First-principles data

DFT-PBEsol gives SiSn (P3m1) a hole eff. mass (directional harmonic avg.) of 0.100 m_0.

MVS predicts that Na2SrSiSe4 (I-42m, #121) has a hole eff. mass (directional harmonic avg.) of 1.073 m_0.